Relaxed structures from a DFT study of CH2CCH adsorbed on Rh(100)

They can include metastable forms and reference structures, such as a clean host or a free molecule. Learned potentials proposed many of the starting structures, and made any amorphous part.

A slab (C3H3Rh80), relaxed in rev-vdW-DF2 with the first 48 atoms held:
86
Lattice="10.7803 0 0 0 10.7803 0 0 0 22.5" pbc="T T F"
Rh 0 0 6
Rh 2.695 0 6
Rh 5.39 0 6
Rh 8.085 0 6
Rh 0 2.695 6
Rh 2.695 2.695 6
Rh 5.39 2.695 6
Rh 8.085 2.695 6
Rh 0 5.39 6
Rh 2.695 5.39 6
Rh 5.39 5.39 6
Rh 8.085 5.39 6
Rh 0 8.085 6
Rh 2.695 8.085 6
Rh 5.39 8.085 6
Rh 8.085 8.085 6
Rh 1.347 1.347 7.906
Rh 4.043 1.347 7.906
Rh 6.738 1.347 7.906
Rh 9.433 1.347 7.906
Rh 1.347 4.043 7.906
Rh 4.043 4.043 7.906
Rh 6.738 4.043 7.906
Rh 9.433 4.043 7.906
Rh 1.347 6.738 7.906
Rh 4.043 6.738 7.906
Rh 6.738 6.738 7.906
Rh 9.433 6.738 7.906
Rh 1.347 9.433 7.906
Rh 4.043 9.433 7.906
Rh 6.738 9.433 7.906
Rh 9.433 9.433 7.906
Rh 0 0 9.811
Rh 2.695 0 9.811
Rh 5.39 0 9.811
Rh 8.085 0 9.811
Rh 0 2.695 9.811
Rh 2.695 2.695 9.811
Rh 5.39 2.695 9.811
Rh 8.085 2.695 9.811
Rh 0 5.39 9.811
Rh 2.695 5.39 9.811
Rh 5.39 5.39 9.811
Rh 8.085 5.39 9.811
Rh 0 8.085 9.811
Rh 2.695 8.085 9.811
Rh 5.39 8.085 9.811
Rh 8.085 8.085 9.811
Rh 1.35 1.349 11.727
Rh 6.728 1.339 11.716
Rh 4.042 1.354 11.736
Rh 9.431 1.351 11.734
Rh 1.344 4.043 11.745
Rh 4.042 4.044 11.745
Rh 6.737 4.04 11.731
Rh 9.434 4.05 11.74
Rh 1.347 6.732 11.728
Rh 4.048 6.734 11.736
Rh 6.74 6.736 11.73
Rh 9.43 6.744 11.741
Rh 1.35 9.434 11.726
Rh 4.043 9.433 11.725
Rh 6.736 9.432 11.725
Rh 9.434 9.436 11.731
Rh 0.003 0.002 13.548
Rh 0.01 8.113 13.545
Rh 8.074 8.094 13.549
Rh 8.076 10.77 13.549
Rh 2.69 0.002 13.552
Rh 2.686 2.687 13.556
Rh 5.4 2.687 13.553
Rh 8.083 2.676 13.621
Rh 10.762 2.699 13.641
Rh 2.71 5.395 13.555
Rh 5.408 5.394 13.557
Rh 8.09 5.379 13.644
Rh 2.701 8.09 13.551
Rh 5.396 8.086 13.553
Rh 5.393 10.779 13.553
Rh 0.071 5.456 13.677
C 9.377 3.303 15.061
C 9.418 4.725 15.054
C 10.258 5.632 15.753
H 9.372 2.738 16.008
H 9.911 6.643 15.976
H 0.247 5.236 16.427

A slab (C3H3Rh80), relaxed in rev-vdW-DF2 with the first 48 atoms held:
86
Lattice="10.7803 0 0 0 10.7803 0 0 0 22.5" pbc="T T F"
Rh 0 0 6
Rh 2.695 0 6
Rh 5.39 0 6
Rh 8.085 0 6
Rh 0 2.695 6
Rh 2.695 2.695 6
Rh 5.39 2.695 6
Rh 8.085 2.695 6
Rh 0 5.39 6
Rh 2.695 5.39 6
Rh 5.39 5.39 6
Rh 8.085 5.39 6
Rh 0 8.085 6
Rh 2.695 8.085 6
Rh 5.39 8.085 6
Rh 8.085 8.085 6
Rh 1.347 1.347 7.906
Rh 4.043 1.347 7.906
Rh 6.738 1.347 7.906
Rh 9.433 1.347 7.906
Rh 1.347 4.043 7.906
Rh 4.043 4.043 7.906
Rh 6.738 4.043 7.906
Rh 9.433 4.043 7.906
Rh 1.347 6.738 7.906
Rh 4.043 6.738 7.906
Rh 6.738 6.738 7.906
Rh 9.433 6.738 7.906
Rh 1.347 9.433 7.906
Rh 4.043 9.433 7.906
Rh 6.738 9.433 7.906
Rh 9.433 9.433 7.906
Rh 0 0 9.811
Rh 2.695 0 9.811
Rh 5.39 0 9.811
Rh 8.085 0 9.811
Rh 0 2.695 9.811
Rh 2.695 2.695 9.811
Rh 5.39 2.695 9.811
Rh 8.085 2.695 9.811
Rh 0 5.39 9.811
Rh 2.695 5.39 9.811
Rh 5.39 5.39 9.811
Rh 8.085 5.39 9.811
Rh 0 8.085 9.811
Rh 2.695 8.085 9.811
Rh 5.39 8.085 9.811
Rh 8.085 8.085 9.811
Rh 4.045 1.349 11.73
Rh 6.734 1.341 11.741
Rh 1.353 1.352 11.736
Rh 9.432 1.353 11.728
Rh 1.346 4.042 11.745
Rh 4.042 4.045 11.731
Rh 6.74 4.035 11.74
Rh 9.429 4.042 11.745
Rh 1.347 6.731 11.736
Rh 4.032 6.747 11.717
Rh 6.736 6.734 11.734
Rh 9.435 6.736 11.727
Rh 1.348 9.433 11.725
Rh 4.041 9.434 11.725
Rh 6.738 9.43 11.731
Rh 9.435 9.432 11.726
Rh 5.381 8.096 13.549
Rh 8.088 8.084 13.548
Rh 5.378 10.772 13.549
Rh 8.095 10.753 13.545
Rh 0.015 2.69 13.555
Rh 2.712 2.692 13.557
Rh 5.395 2.707 13.643
Rh 2.705 5.398 13.553
Rh 5.387 5.41 13.62
Rh 8.066 5.386 13.64
Rh 10.771 5.399 13.556
Rh 2.697 8.087 13.553
Rh 10.775 8.084 13.552
Rh 0.006 10.775 13.551
Rh 2.701 10.779 13.553
Rh 8.155 2.629 13.677
C 6.722 3.362 15.054
C 6.682 4.784 15.061
C 7.557 2.45 15.753
H 7.205 1.44 15.972
H 6.678 5.349 16.009
H 8.325 2.842 16.43

A slab (C3H3Rh80), relaxed in rev-vdW-DF2 with the first 48 atoms held:
86
Lattice="10.7803 0 0 0 10.7803 0 0 0 22.5" pbc="T T F"
Rh 0 0 6
Rh 2.695 0 6
Rh 5.39 0 6
Rh 8.085 0 6
Rh 0 2.695 6
Rh 2.695 2.695 6
Rh 5.39 2.695 6
Rh 8.085 2.695 6
Rh 0 5.39 6
Rh 2.695 5.39 6
Rh 5.39 5.39 6
Rh 8.085 5.39 6
Rh 0 8.085 6
Rh 2.695 8.085 6
Rh 5.39 8.085 6
Rh 8.085 8.085 6
Rh 1.347 1.347 7.906
Rh 4.043 1.347 7.906
Rh 6.738 1.347 7.906
Rh 9.433 1.347 7.906
Rh 1.347 4.043 7.906
Rh 4.043 4.043 7.906
Rh 6.738 4.043 7.906
Rh 9.433 4.043 7.906
Rh 1.347 6.738 7.906
Rh 4.043 6.738 7.906
Rh 6.738 6.738 7.906
Rh 9.433 6.738 7.906
Rh 1.347 9.433 7.906
Rh 4.043 9.433 7.906
Rh 6.738 9.433 7.906
Rh 9.433 9.433 7.906
Rh 0 0 9.811
Rh 2.695 0 9.811
Rh 5.39 0 9.811
Rh 8.085 0 9.811
Rh 0 2.695 9.811
Rh 2.695 2.695 9.811
Rh 5.39 2.695 9.811
Rh 8.085 2.695 9.811
Rh 0 5.39 9.811
Rh 2.695 5.39 9.811
Rh 5.39 5.39 9.811
Rh 8.085 5.39 9.811
Rh 0 8.085 9.811
Rh 2.695 8.085 9.811
Rh 5.39 8.085 9.811
Rh 8.085 8.085 9.811
Rh 1.351 1.347 11.73
Rh 4.04 1.356 11.733
Rh 6.732 1.35 11.728
Rh 9.433 1.356 11.724
Rh 1.344 4.046 11.746
Rh 4.035 4.044 11.742
Rh 6.736 4.048 11.74
Rh 9.439 4.044 11.739
Rh 4.038 6.73 11.726
Rh 6.74 6.733 11.738
Rh 9.44 6.726 11.732
Rh 1.345 6.75 11.733
Rh 1.346 9.435 11.723
Rh 4.043 9.435 11.725
Rh 6.737 9.431 11.725
Rh 9.428 9.426 11.722
Rh 2.696 0.003 13.548
Rh 8.064 2.689 13.549
Rh 2.707 8.127 13.54
Rh 10.77 8.109 13.545
Rh 10.773 10.76 13.537
Rh 5.388 0 13.552
Rh 10.72 2.629 13.587
Rh 2.689 2.681 13.623
Rh 5.384 2.691 13.556
Rh 5.39 5.394 13.555
Rh 8.103 5.39 13.557
Rh 5.393 8.089 13.551
Rh 8.083 8.087 13.552
Rh 8.083 10.779 13.55
Rh 10.774 5.415 13.731
Rh 2.736 5.46 13.682
C 1.322 4.554 15.059
C 1.418 5.894 15.215
C 1.522 3.172 15.357
H 0.571 2.587 15.548
H 1.427 6.606 16.037
H 2.226 2.923 16.168
